At the GGA-PBEsol level, substitutional Ta on the Nb site at the 1/2⟨111⟩ edge dislocation in cubic Nb [Im-3m, No. 229] (Burgers vector 1/2⟨111⟩, line along ⟨112⟩, glide plane (110), one defect per 8.0 Å of line) shows a distance of the lowest-energy site from the dislocation core centre of 6.2 Å.